According to RPBE//r²SCAN+rVV10, the removal of one surface atom as CuH(g) on initially bare Cu(110), after adsorbing 8.4 H per nm² (0.72 nm² cell) (remark: not checked against measurements; an upper bound) has a minimum removal energy over the sites sampled, any ligands coming from the surface of 2.63 eV.
At the HSE06//r²SCAN+rVV10 level, the removal of one surface atom as GaF3(g) on rearranged form of amorphous InGaZnO4 with OH, after adsorbing 6.9 HF per nm² (1.16 nm² cell) (remark: not checked against measurements; a rebuilt layer, which a real surface needn't reach; an upper bound; one patch of a glass that a learned potential made) shows a minimum removal energy over the sites sampled, any ligands coming from the surface of 3.41 eV.
According to rev-vdW-DF2//r²SCAN+rVV10, the removal of one surface atom as H2O(g) on OH-terminated a-Al2O3 with 7.2 HCl/nm² adsorbed (rearranged structure) (surface area of 1.11 nm² per cell) (remark: not checked against measurements; a rebuilt layer, which a real surface needn't reach; an upper bound; one patch of a glass that a learned potential made) has a minimum removal energy over the sites sampled, any ligands coming from the surface of 1.06 eV.
At the HSE06//r²SCAN+rVV10 level, the removal of one surface atom as SiF3(g) on Si(111):H with one H on every top-layer Si atom, after uptake of 3.5 HF per nm² (surface area of 1.15 nm² per cell) (remark: not checked against measurements; a rebuilt layer, which a real surface needn't reach; an upper bound) shows a minimum removal energy over the sites sampled, any ligands coming from the surface of 3.11 eV.
At the rev-vdW-DF2//r²SCAN+rVV10 level, the removal of one surface atom as H2O(g) on fluorinated m-ZrO2(001), with 7.5 bridging F per nm², after adsorbing 5.6 HF per nm² (surface area of 1.07 nm² per cell) (remark: not checked against measurements; a rebuilt layer, which a real surface needn't reach; an upper bound) shows a minimum removal energy over the sites sampled, any ligands coming from the surface of 0.99 eV.
At the HSE06//r²SCAN+rVV10 level, the removal of one surface atom as HfF4(g) on rearranged form of fluorinated monoclinic HfO2(-111), with F, after replacing 4.6 O per nm² by 2 F each (1.31 nm² cell) (remark: not checked against measurements; a rebuilt layer, which a real surface needn't reach; an upper bound) shows a minimum removal energy over the sites sampled, any ligands coming from the surface of 2.10 eV.
According to rev-vdW-DF2//r²SCAN+rVV10, the removal of one surface atom as GeI2(g) on H-terminated Ge(111) (one H per top Ge atom) with 4.8 H per nm² replaced by I (surface area of 1.25 nm² per cell) (remark: not checked against measurements; an upper bound) has a minimum removal energy over the sites sampled, any ligands coming from the surface of 3.07 eV.
At the RPBE//r²SCAN+rVV10 level, the removal of one surface atom as H2O(g) on initially bare wurtzite ZnO(10-10), after adsorbing 8.9 HBr per nm² (1.34 nm² cell) (remark: not checked against measurements; a rebuilt layer, which a real surface needn't reach; an upper bound) shows a minimum removal energy over the sites sampled, any ligands coming from the surface of 1.27 eV.
At the rev-vdW-DF2//r²SCAN+rVV10 level, the removal of one surface atom as AlCl3(g) on initially bare AlN(10-10), after adsorbing 4.3 Cl per nm² (0.93 nm² cell) (remark: not checked against measurements; a rebuilt layer, which a real surface needn't reach; an upper bound) shows a minimum removal energy over the sites sampled, any ligands coming from the surface of 6.60 eV.
At the r²SCAN+rVV10 level, the removal of one surface atom as TiF4(g) on F/TiN(100) with 22.4 F atoms nm⁻² adsorbed on the originally clean surface (surface area of 0.71 nm² per cell) (remark: not checked against measurements; a rebuilt layer, which a real surface needn't reach; an upper bound; the slab may be too thin) shows a minimum removal energy over the sites sampled, any ligands coming from the surface of 3.12 eV.
According to rev-vdW-DF2//r²SCAN+rVV10, the removal of one surface atom as Al(g) on aluminum (110) surface, bare before adsorption, with 17.8 × 10¹⁴ S atoms/cm² adsorbed (surface area of 0.90 nm² per cell) (remark: not checked against measurements; a rebuilt layer, which a real surface needn't reach; an upper bound) has a minimum removal energy over the sites sampled, any ligands coming from the surface of 4.06 eV.
At the r²SCAN+rVV10 level, the removal of one surface atom as GeH(g) on initially bare Si0.5Ge0.5(100), with buckled dimers (p(2×2)), after adsorbing 4.9 HCl per nm² (1.23 nm² cell) (remark: not checked against measurements; a rebuilt layer, which a real surface needn't reach; an upper bound; one random arrangement of the alloy) shows a minimum removal energy over the sites sampled, any ligands coming from the surface of 5.50 eV.
According to rev-vdW-DF2//r²SCAN+rVV10, the removal of one surface atom as IrI3(g) on initially bare Ir(111), after adsorbing 5.2 I per nm² (0.76 nm² cell) (remark: not checked against measurements; an upper bound) has a minimum removal energy over the sites sampled, any ligands coming from the surface of 8.90 eV.
At the RPBE//r²SCAN+rVV10 level, the removal of one surface atom as RuF3(g) on Ru(0001), with a quarter layer of O in hcp hollows (2×2), after adsorbing 23.8 F per nm² (1.01 nm² cell) (remark: not checked against measurements; a rebuilt layer, which a real surface needn't reach; an upper bound) shows a minimum removal energy over the sites sampled, any ligands coming from the surface of 2.30 eV.
At the HSE06//r²SCAN+rVV10 level, the removal of one surface atom as InF3(g) on initially bare InP(110), after adsorbing 6.1 HF per nm² (1.47 nm² cell) (remark: not checked against measurements; an upper bound) shows a minimum removal energy over the sites sampled, any ligands coming from the surface of 4.21 eV.
According to rev-vdW-DF2//r²SCAN+rVV10, the removal of one surface atom as MoF4(g) on molybdenum (100) surface, bare before adsorption, with 20.2 × 10¹⁴ F atoms/cm² adsorbed (surface area of 0.79 nm² per cell) (remark: not checked against measurements; a rebuilt layer, which a real surface needn't reach; an upper bound; r2SCAN+rVV10's magnetism here may be an artefact) has a minimum removal energy over the sites sampled, any ligands coming from the surface of 1.95 eV.
According to HSE06//r²SCAN+rVV10, the removal of one surface atom as H2O(g) on initially bare rutile TiO2(110), after adsorbing 5.2 HBr per nm² (1.15 nm² cell) (remark: not checked against measurements; an upper bound; its electronic state is in doubt; sensitive to the slab's thickness) has a minimum removal energy over the sites sampled, any ligands coming from the surface of 1.42 eV.